Computed values

According to r2SCAN+D3(BJ), PN2Cl5 (space group P1, #1) (remark: doubtful) has an electron effective mass m* of 2.98 m_0.
According to HSE, AgMgSbO4 (space group I-4) has an electron effective mass m* of 0.42 m_0.
At the BEEF-vdW level, Na2AgAsS4 (space group I-4) (remark: doubtful) shows an electron effective mass m* of 1.12 m_0.
According to r²SCAN, LaZrSbO6 (space group P312) has an electron effective mass m* of 0.59 m_0.